Computed values

Q: What does DFT-HSE06 give for zinc-site phosphorus (P_Zn) in GaInZnO₄ (space group R3m) (ordered model, charge +3) (remark: its small supercell probably lowers the symmetry)?
A: The shortest P–O distance around P (×3) is 1.55 angstrom, the harmonic phosphorus–oxygen stretch constant for the 3 closest oxygen atoms is 28.4 eV/Å², the distance between P and its 4th closest O neighbour is 1.58 angstrom, the P–O stretching force constant for the 4th nearest O atom is 21.6 eV/Å², the distance between P and its 5th closest O neighbour is 2.77 angstrom and the P–O stretching force constant for the 5th nearest O atom is -1.8 eV/Å².

Task: estimate the DFT-PBEsol result for hafnium-site phosphorus (P_Hf) in monoclinic HfO₂ (charge +1, P relaxed off the site).
Answer: closest P···O contact distance among O atoms adjacent to P or to its site before relaxation 1.55 angstrom, P–O bond-stretching force constant (closest O atom among the neighbours of P and of its original site) 28.2 eV/Å², distance r(P–O) for the 2nd to 3rd nearest of the O atoms adjacent to P or to its site before relaxation 1.56 angstrom, P–O stretching force constant for the 2nd to 3rd nearest O atoms among the neighbors of P and of its initial site 25.3 eV/Å², P–O distance (4th nearest O among the neighbors of P and of its original site) 1.61 angstrom and P–O stretching force constant for the 4th nearest O among the neighbors of P and of its initial site 19.0 eV/Å²

Task: estimate the DFT-r2SCAN result for magnesium-site phosphorus (P_Mg) in rock salt MgO (charge +1).
Answer: shortest P–O distance around P (×3) 1.73 angstrom, harmonic phosphorus–oxygen stretch constant for the 3 closest oxygen atoms 7.6 eV/Å², P–O distance (4th to 6th nearest O atoms) 2.49 angstrom and P–O stretching force constant for the 4th to 6th nearest O atoms 0.1 eV/Å²